First-principles data

WTaS2Te2, sheet by DFT-PBEsol (remark: without LO-TO splitting) => maximum zone-center phonon frequency (no LO-TO splitting) 342 cm-1
CdHgSeTe (P3m1) by Stillinger-Weber (force field) => stiffness matrix element C44 18.58 GPa, VRH Poisson's ratio 0.310, longitudinal wave velocity of the polycrystalline aggregate 3.244 km s⁻¹, transverse sound velocity v_t of the polycrystalline aggregate 1.701 km s⁻¹, elastic Debye temperature θ_D 181.0 K
WMoTe4 (P-6m2), -1.6% biaxial strain in the (0001) plane by rev-vdW-DF2 (remark: doubtful) => strain energy E_s 6.650 meV/atom
rutile TiO2 (P4_2/mnm), +2% strain along the [001] axis, no transverse cell relaxation by DFT-PBE => strain energy E_s 5.664 meV/atom, σ_uniaxial (tensile > 0) 8.807 GPa
SnGeO4 (Cmmm), biaxially strained by +2% in the (001) plane, cell otherwise fixed by DFT (LDA) (remark: without LO-TO splitting) => maximum zone-center phonon frequency (no LO-TO splitting) 742 cm-1
Na2HfMoO6 (R3), +0.5% uniaxial strain along [1-100] by DFT-PBEsol (remark: doubtful) => CBM effective mass 0.59 m0
Ta3WN4 (Imm2), -1% biaxial strain in the (010) plane by DFT-r2SCAN => V/N 10.5 Å3/atom
GeSiO4 (C2), uniaxially strained by -0.5% along [001] by PBE+D3(BJ) => V/N 15.3 Å3/atom
zinc-blende SiSn by DFT-PBEsol => total energy with respect to the P-3m1 structure -87.67 meV/atom
spinel Sn3N4 (Fd-3m) by DFT (LDA) => V/N 12.8 Å3/atom
L10 FeNi (P4/mmm) by SevenNet-0 (machine-learned potential) => E − E(CsCl-type) -86.84 meV/atom
Hf2ZrSiO8 (P-4m2) by MACE-MPA-0 (machine-learned potential) => V/N 11.0 Å3/atom